Calculated properties

crystal & case & theory & remark & carbon–oxygen bond length in the adsorbate [angstrom] \\
\hline
Rh(CH2CHCH2)(CO)2 adsorbed on Si-terminated MnP-type RhSi(011) (axes b < a < c) precovered with 3.8 CH2CHCH2 per nm² & periodic surface cell of 1.58 square nanometres & rev-vdW-DF2 & the layer has a lower arrangement that the search missed & 1.19 \\